Simulation summary

Within r2SCAN, Ba2AuZn [P4/mmm] is found to have a mean Bader basin volume (Ba) of 29.2 Å³, a mean Bader basin volume (Au) of 37.5 Å³ and a mean Bader basin volume (Zn) of 35.2 Å³.
CeZnGeO [P4/nmm] was studied in r2SCAN, where its mean Bader basin volume (Ce) equals 18.1 Å³, its mean Bader basin volume (Zn) equals 15.2 Å³, its mean Bader basin volume (Ge) equals 24.4 Å³ and its mean Bader basin volume (O) equals 12.0 Å³.
VRhAu [Cmcm, orthorhombic] was studied in r2SCAN, where its mean Bader basin volume (V) equals 9.6 Å³, its mean Bader basin volume (Rh) equals 16.9 Å³ and its mean Bader basin volume (Au) equals 18.5 Å³.
Cu5Zn2Ge [I4/mmm, tetragonal] was studied in r2SCAN, where its mean Bader basin volume (Cu) equals 12.0 Å³, its mean Bader basin volume (Zn) equals 12.3 Å³ and its mean Bader basin volume (Ge) equals 14.9 Å³.
LiTlPb2Br6 [R3] was studied in r²SCAN+rVV10, where its mean Bader basin volume (Li) equals 4.1 Å³, its mean Bader basin volume (Tl) equals 32.3 Å³, its mean Bader basin volume (Pb) equals 25.6 Å³ and its mean Bader basin volume (Br) equals 40.4 Å³.
Li3IBr2 [Imm2, orthorhombic] was studied in r²SCAN+rVV10, where its mean Bader basin volume (Li) equals 3.9 Å³, its mean Bader basin volume (I) equals 56.3 Å³ and its mean Bader basin volume (Br) equals 46.3 Å³.
C10H11N3O [Cc] was studied in r²SCAN+rVV10, where its mean Bader basin volume (C) equals 10.3 Å³, its mean Bader basin volume (H) equals 5.9 Å³, its mean Bader basin volume (O) equals 17.2 Å³ and its mean Bader basin volume (N) equals 13.6 Å³.
Within r2SCAN, Nb4Mo2Ge3C3 [C2/c, monoclinic] is found to have a mean Bader basin volume (Nb) of 12.8 Å³, a mean Bader basin volume (Mo) of 13.5 Å³, a mean Bader basin volume (Ge) of 18.9 Å³ and a mean Bader basin volume (C) of 10.8 Å³.